Computed values

| Compound | Symmetry | System | Theory | Result |
|---|---|---|---|---|
| Pb$_3$SnSe$_4$ | R-3m | (0001) plane strained biaxially by -1% | DFT (LDA) | lowest q = 0 optical phonon frequency ν$_{opt}$ (minus sign if imaginary) 26.75 1/cm |
| Ta$_2$W$_4$Mo | R-3m | +0.8% uniaxial deformation along [0001] | PET-MAD-S 1.6 (machine-learned potential) | E$_{strain}$ 0.807 meV/atom; σ$_{uniaxial}$ (tensile > 0) 1.949 GPa |
| InGa$_5$Sb$_6$ | P31m | - | DFT-PBEsol | G$_{Hill}$ 27.75 GPa; E$_{Hill}$ 70.08 GPa; single-crystal elastic constant C11 89.94 GPa; single-crystal elastic constant C12 33.20 GPa; single-crystal elastic constant C13 23.33 GPa; single-crystal elastic constant C33 103.7 GPa |
| Li$_2$MgGeSe$_4$ | I-4 | - | PET-OMat-S+D3(BJ) (machine-learned potential) | single-crystal elastic constant C44 21.14 GPa; highest phonon frequency at q = 0 for the cell used in the calculation 380.1 1/cm; Poisson's ratio (Voigt–Reuss–Hill average) 0.331; speed of sound (longitudinal, polycrystalline) 3.841 km/s; speed of sound (shear waves, polycrystal) 1.931 km/s; elastic Debye temperature θ$_D$ 224.7 K |